Simulation summary

BaSrAs2 (P-6m2) by vdW-DF3-opt1 => VRH shear modulus G 21.96 GPa, E<sub>VRH</sub> 55.75 GPa, C<sub>11</sub> 72.03 GPa, C<sub>12</sub> 37.04 GPa, C<sub>13</sub> 21.34 GPa, C<sub>33</sub> 63.38 GPa
Pt<sub>9</sub>TiHf<sub>2</sub> (P-3m1, trigonal) by MACE-MPA-0 (machine-learned potential) => VRH shear modulus G 106.3 GPa, E<sub>VRH</sub> 279.4 GPa, highest phonon frequency at q = 0 for the cell used in the calculation 209.9 cm^-1, energy relative to the composition-weighted average of TiPt<sub>3</sub> and HfPt<sub>3</sub> in their Pm-3m forms 10.46 meV/atom, VRH Poisson's ratio 0.314, longitudinal acoustic velocity (polycrystalline average) 4.580 km s⁻¹